Computed values

## the reactant complex of the gas-phase oxidative addition RuCl4 + NH3 → RuH(NH2)Cl4, singlet
ωB97X-D3(BJ) results
Hirshfeld charge of the first reactant fragment: -0.24 e

## encounter complex in the gas-phase protolytic reaction of RuCl₄ with CH₃OH yielding Ru(CH₃O)Cl₃ and HCl, spin multiplicity 1
ωB97X-D3(BJ) results
Hirshfeld charge of the first reactant fragment: -0.17 e

## post-reaction complex for the gas-phase ligand metathesis RhCl₃ + AlH₃ → RhHCl₂ + AlH₂Cl, spin multiplicity 1
ωB97X-D3(BJ) results
Hirshfeld charge of the first reactant fragment: -0.23 e

## reactant complex of the gas-phase reaction MoOF4 + cyclo[NHSiH2NHSiH2] → Mo(cyclo[NSiH2NHSiH2])(OH)F4, singlet; second reactant: a molecular model of a silazane ring of two Si; surface modeled: silicon nitride
ωB97X-D3(BJ) results
Hirshfeld charge of the first reactant fragment: -0.20 e